According to DFT-r2SCAN, monoclinic Sr6TeS4Se (space group C2/m) (at p = 1.5 GPa) has a theoretical band-gap energy of 2.44 eV.
According to OFR2, hexagonal Mn5Au (space group P-62m) has a magnetization M of 3.09 Bohr magnetons per atom.
According to DFT-HSE06, orthorhombic V4Pd (space group Fmmm) (at p = 12 GPa) has a Debye temperature ΘD from the average sound velocity of 365.4 K.
At the DFT-r2SCAN level, Sb2TeO6 (space group Cmce) (remark: doubtful: it relaxed to a cell whose proportions differ from the given one's by over 8%) shows a hole eff. mass (directional harmonic avg.) of 1.561 mₑ and a median energy of optical transitions of 7.152 eV.
At the DFT-HSE06 level, Co2AgCu (space group P4mm) (remark: doubtful: the cells may be in different spin or electronic states, so their differences needn't come from the stated change) shows a DOS within ~0.4 eV of EF of 0.329 states/eV per atom, a spin polarization near the Fermi level of -33.74 % and a maximum site-projected spin moment of 2.162 μ_B.
At the SCAN level, tetragonal CaHgGe (space group P4/nmm) shows a reflectance (589 nm) of 61.15 %, a RI at 589 nm of 4.540, a k at 589 nm of 4.007, a RI at 193 nm of 0.936 and a k at 193 nm of 1.707.
At the DFT-PBEsol level, hexagonal Zr3Ru3GeSi2 (space group P-62m) shows a second-order elastic constant C33 of 280.9 GPa, a second-order elastic constant C44 of 121.1 GPa, a ν_VRH of 0.285, a polycrystalline longitudinal elastic wave velocity vl of 6.434 km s⁻¹, a vt (polycrystal) of 3.525 km s⁻¹ and a Debye temperature ΘD from the average sound velocity of 465.9 K.
At the SevenNet-l3i5+D3(BJ) (machine-learned potential) level, monoclinic RhTeCl (space group C2/m) (strained +1.2% in shear between [001] and [010]) shows a strain energy Es of 0.301 meV atom⁻¹ and a shear stress of 0.357 GPa.